First-principles data

When Ti2SnS3Se3 [P3m1] (-1% uniaxial strain along [1-100]) is calculated with rev-vdW-DF2, the mean atomic volume is 21.6 Å³ per atom.